DFT results

| compound | space group | system | theory | remark | result |
|---|---|---|---|---|---|
| (0 1 0) Sc₆Au₅Ga surface | Cmmm, no. 65 | 7.1 Å thick | hybrid DFT (HSE06) | - | electron work function 3.73 eV |
| YbCuAs2 | P4/nmm | (100) surface, 7.8 Å film | HSEsol | - | calculated E_gap 0.00 eV |
| (1 1 1) cadmium monoxide surface | Pm-3n, no. 223 | 3.6 Å thick | BLYP | - | conduction band minimum below the vacuum level 3.94 eV |
| (1 1 0) trivanadium tetrasulfide surface | C2/m, no. 12 | 6.1 Å thick | PBEsol+SOC | not the ground state | specific surface energy 1.06 J/m2 |
| CaFeO3 | Pnma | (100) surface, 7.9 Å film | DFT (r2SCAN) | - | specific surface energy 1.01 J/m2 |
| indium monoantimonide | - | - | TPSS | - | calculated ε(lowest unoccupied) − ε(highest occupied) 0.000 eV |
| (1 0 0) CaRhGa₃ surface | I4mm, no. 107 | 12.6 Å thick | hybrid DFT (HSE06) | doubtful: the cell's symmetry or starting geometry may have kept it from a lower structure | electron work function 3.65 eV |
| HfPdSb | P-62m, no. 189 | - | LAK | - | average DOS within approximately ±0.4 eV of the Fermi level 0.590 states/eV per atom |
| InSbSTe₂ | Pm, no. 6 | - | HSEsol | - | calculated E_gap 0.56 eV |
| ordered In₀.₅Ga₀.₅Se | P-6m2, no. 187 | - | r²SCAN+D3(BJ) | - | lattice parameter along the a axis 3.883 Å; lattice constant c 33.02 Å |
| Sr5Se4Te | I4/m | (100) surface, 9.9 Å film | DFT (r2SCAN) | - | ionization energy 4.59 eV |
| MgHfNiCu | F-43m, no. 216 | - | DFT (r2SCAN) | - | lattice parameter along the a axis 6.227 Å |
| Ir3Si | I4/mcm | - | DFT (r2SCAN) | - | average DOS within approximately ±0.4 eV of the Fermi level 0.536 states/eV per atom |
| SrSn₂Te₃ | C2/m, no. 12 | - | HISS | - | calculated direct band gap 1.183 eV |
| (0 1 0) B₄P₂AsSb surface | Cm, no. 8 | 8.4 Å thick | BEEF-vdW | - | conduction band minimum below the vacuum level 5.02 eV |
| PdAu4Ag3 | - | (100) film, about 10 Å thick ({110} on the underlying tetragonal axes) | optPBE-vdW | - | average DOS within approximately ±0.2 eV of the Fermi level 0.263 states/eV per atom |